First-principles data

HSE06@PBE gives Na₃BSeS₂ (C2/c, #15) a calculated energy band gap of 3.44 eV. PBE+D3(BJ) gives a sheet of TaWS4 (Pmma) (1 layer) a work function φ of 5.77 eV. LAK predicts that a neutral Hf vacancy in HfPtSi (Pnma) (24-atom cell, from the pure elements) (remark: doubtful: it includes the strain energy of another functional's geometry) has an E_form of 3.34 eV. PET-OMat-S (machine-learned potential) predicts that SnCdI₄ (C2/m, #12) (remark: doubtful: it includes the strain energy of another functional's geometry) has an E_f of -0.67 eV/atom. SevenNet-0 (machine-learned potential) predicts that Ruddlesden-Popper Sr2ZrO4 (I4/mmm) has a volume per atom of 16.0 A^3/atom. DFT-PBEsol gives the (11-20) surface of In3GaAlAs5 (R3m) (4.2 Å film) an ionization energy of 5.26 eV. DFT-r2SCAN gives ordered TiSi₀.₇₅Ge₀.₂₅ (Fmmm, #69) a DOS near E_F (about ±0.4 eV) of 0.553 states/eV per atom. WC gives the (110) NiCo₂Fe surface (P4/mmm, #123) (6.9 Å thin film) (remark: doubtful: it includes the strain energy of another functional's geometry) a surface energy per unit area of 2.74 J m-2. DFT-PBE gives the (112̄0) GaInNAs surface (P3m1, #156) (3.8 Å thin film) (remark: doubtful: it includes the strain energy of another functional's geometry) a surface energy per unit area of 0.49 J m-2. PW91 gives rock salt zirconium mononitride (remark: doubtful: it includes the strain energy of another functional's geometry) an E_f of -2.01 eV/atom. Experiment gives it a formation enthalpy of -87 kcal/mol (298 K). DFT-PBE gives the (110) tin(IV) sulfide surface (I4̄2d, #122) (8.7 Å thin film) a mean distance to the closest neighbouring atom of 2.362 Å, a film thickness measured between the outermost atomic centers of 8.471 Å and a shortest nearest-neighbor distance of 2.227 Å. DFT-PBEsol predicts that the (001) surface of Mg2Ag (I4/mmm) (20.2 Å film) has a mean distance to the closest neighbouring atom of 2.817 Å, a film thickness measured between the outermost atomic centers of 18.68 Å and a shortest nearest-neighbor distance of 2.795 Å.